{"formula": "CaCrIO2", "sg": "C2/m, monoclinic", "xc": "r2SCAN+U", "total magnetic moment per atom [μB/atom]": 0.00}